Compound & Space group & Method & Bulk modulus [GPa] \\
\hline
cubic CuCr$_{5}$Se$_{8}$ & F$\bar{4}$3m, no. 216 & MACE-MPA-0 (machine-learned potential) & 68 \\
BaWPO₆ & P312, no. 149 & r²SCAN & 119 \\